First-principles data

PET-OMAD-S+D3(BJ) (machine-learned potential) run on KSrHfBiO6 (F-43m) finished: volume = 13.8 Å³/atom
PBEsol run on Ta2NbP3 (P3m1) finished: N(E) within ~0.4 eV of E_F = 0.610 states/eV per atom
PBEsol run on lonsdaleite (C) (P63/mmc), +1% biaxial strain in the (0001) plane finished: lowest zone-center optical phonon frequency (negative if imaginary) = 510.0 cm⁻¹
PBEsol run on BaPbNb2O6 (P4mm), +2% biaxial strain in the (001) plane finished: volume = 13.8 Å³/atom